First-principles data

## Ba3Si6N4O9 [P3], ε_biax = +1.5% in the (0001) plane
SevenNet-l3i5 (machine-learned potential) results
energy relative to the unstrained cell: 3.961 meV/atom
mean in-plane stress, positive in tension: 2.945 GPa

## NiAs-type PtSn [P63/mmc], -1% uniaxial strain along [11-20]
MACE-MPA-0 (machine-learned potential) results
energy relative to the unstrained cell: 0.491 meV/atom
uniaxial stress, positive in tension: -0.740 GPa

## W2Mo [P-3m1], ε_biax = -1.5% in the (0001) plane
PET-MAD-S 1.6 (machine-learned potential) results
energy relative to the unstrained cell: 8.836 meV/atom
mean in-plane stress, positive in tension: -6.026 GPa

## WMoO6 [Imma], +3.6% shear strain between [010] and [001]
PET-OMAD-S (machine-learned potential) results
energy relative to the unstrained cell: 2.875 meV/atom
shear stress: 1.829 GPa

## ZnSiN2 [R3m], +0.8% biaxial strain in the (0001) plane
PBE+D3(BJ) results
energy relative to the unstrained cell: 1.537 meV/atom
mean in-plane stress, positive in tension: 3.104 GPa

## In2Ge2O7 [Fd-3m], +1.2% uniaxial strain along [111]
MACE-MPA-0 (machine-learned potential) results
energy relative to the unstrained cell: 0.789 meV/atom
uniaxial stress, positive in tension: 1.855 GPa

## SnGe4S2Se3 [R3m], (10-10) in-plane biaxial strain of +2%, no out-of-plane cell relaxation
LDA results
energy relative to the unstrained cell: 5.967 meV/atom
mean in-plane stress, positive in tension: 2.262 GPa

## NiFe [Fmmm], uniaxial strain ∥ [100]: -2%
EAM (force field) results
energy relative to the unstrained cell: 2.449 meV/atom
uniaxial stress, positive in tension: -3.595 GPa

## Zn6WTeN8 [Pm], +2.4% axial strain along [001] at fixed cross-section
SevenNet-l3i5 (machine-learned potential) results
energy relative to the unstrained cell: 4.571 meV/atom
uniaxial stress, positive in tension: 4.685 GPa

## Fe3Ni3O8 [Imm2], uniaxial strain ∥ [001]: +1.6%
MACE-MPA-0 (machine-learned potential) results
energy relative to the unstrained cell: 1.155 meV/atom
uniaxial stress, positive in tension: 2.161 GPa

## CaPb2Zr3O9 [Amm2], +2% axial strain along [010] at fixed cross-section
GGA-PBEsol results
energy relative to the unstrained cell: 4.121 meV/atom
uniaxial stress, positive in tension: 4.663 GPa

## NbMoN2 [P-3m1], ε_biax = +0.8% in the (0001) plane
PET-OMat-S (machine-learned potential) results
energy relative to the unstrained cell: 2.291 meV/atom
mean in-plane stress, positive in tension: 4.239 GPa

## ordered Si0.5Ge0.5 [Pm], -3% axial strain along [001] at fixed cross-section
GFN1-xTB (tight binding) results
energy relative to the unstrained cell: 9.241 meV/atom
uniaxial stress, positive in tension: -4.352 GPa

## SbTiNbO6 [P-1], (001) in-plane biaxial strain of +1%, no out-of-plane cell relaxation
PET-MAD-S 1.6 (machine-learned potential) results
energy relative to the unstrained cell: 1.838 meV/atom
mean in-plane stress, positive in tension: 2.354 GPa

## layered perovskite Sr2TiO4, uniaxial strain ∥ [100]: +2%
PET-OMat-S (machine-learned potential) results
energy relative to the unstrained cell: 3.207 meV/atom
uniaxial stress, positive in tension: 3.621 GPa

## SrMgSe2 [R-3m], +0.75% biaxial strain in the (0001) plane
PBEsol+D3 results
energy relative to the unstrained cell: 1.017 meV/atom
mean in-plane stress, positive in tension: 0.750 GPa

## LiGaCl4 [C2/m], uniaxial strain ∥ [010]: -3%
PBE+D3(BJ) results
energy relative to the unstrained cell: 4.216 meV/atom
uniaxial stress, positive in tension: -2.127 GPa

## Al4MgZnO8 [F-43m], -2% biaxial strain in the (111) plane
GGA-PBE results
energy relative to the unstrained cell: 10.92 meV/atom
mean in-plane stress, positive in tension: -8.889 GPa

## H2CdGeO4 [Pm], -2% biaxial strain in the (001) plane
SevenNet-l3i5 (machine-learned potential) results
energy relative to the unstrained cell: 5.010 meV/atom
mean in-plane stress, positive in tension: -4.357 GPa

## InGa7Se7S [P3m1], uniaxial strain ∥ [11-20]: +2%
SevenNet-0+D3(BJ) (machine-learned potential) results
energy relative to the unstrained cell: 2.091 meV/atom
uniaxial stress, positive in tension: 1.310 GPa

## 4H-SiC, ε_biax = +1.6% in the (0001) plane
GGA-PBE results
energy relative to the unstrained cell: 9.305 meV/atom
mean in-plane stress, positive in tension: 8.679 GPa

## NaCrSe2 [R-3m], +1.5% axial strain along [1-100] at fixed cross-section
MACE-MPA-0 (machine-learned potential) results
energy relative to the unstrained cell: 1.442 meV/atom
uniaxial stress, positive in tension: 1.426 GPa

## low cristobalite (SiO2), shear strain of +4.5% between the [001] and [100] directions
non-SCC DFTB (tight binding) results
energy relative to the unstrained cell: 5.988 meV/atom
shear stress: 3.131 GPa

## YSc4In2N7 [Cm], uniaxial strain ∥ [010]: +1.2%
MACE-MPA-0+D3(BJ) (machine-learned potential) results
energy relative to the unstrained cell: 1.784 meV/atom
uniaxial stress, positive in tension: 3.933 GPa

## TaNbO5 [Pm], ε_biax = +2.4% in the (001) plane
r²SCAN results
energy relative to the unstrained cell: 23.45 meV/atom
mean in-plane stress, positive in tension: 11.06 GPa

## Fe2Co2Ni [I4mm], +2.4% shear strain between [110] and [001]
MACE-MPA-0 (machine-learned potential) results
energy relative to the unstrained cell: 2.721 meV/atom
shear stress: 3.137 GPa

## rutile-type TaO2, ε_biax = +1% in the (001) plane
PET-MAD-S 1.6 (machine-learned potential) results
energy relative to the unstrained cell: 2.869 meV/atom
mean in-plane stress, positive in tension: 3.982 GPa

## delafossite CuYO2 [R-3m], shear strain of +4.5% between the [0001] and [1-100] directions
PET-OMAD-S+D3(BJ) (machine-learned potential) results
energy relative to the unstrained cell: 1.463 meV/atom
shear stress: 0.507 GPa

## ordered WSe1.5Te0.5, atomically thin sheet, +2.25% in-plane uniaxial strain perpendicular to the shortest lattice vector
Stillinger-Weber (force field) results
energy relative to the unstrained cell: 5.677 meV/atom
uniaxial stress, positive in tension: 2.475 N/m

## Si4Ge3C [P-43m], ε_biax = +3% in the (111) plane
PET-OMat-S (machine-learned potential) results
energy relative to the unstrained cell: 19.92 meV/atom
mean in-plane stress, positive in tension: 5.618 GPa

## In [I-43d], ε_biax = -3% in the (001) plane
PET-OMAD-S (machine-learned potential) results
energy relative to the unstrained cell: 6.499 meV/atom
mean in-plane stress, positive in tension: -1.247 GPa

## ordered Hf0.5Ti0.5O2 [I-4m2], (001) in-plane biaxial strain of +2.4%, no out-of-plane cell relaxation
MACE-MPA-0 (machine-learned potential) results
energy relative to the unstrained cell: 18.11 meV/atom
mean in-plane stress, positive in tension: 8.737 GPa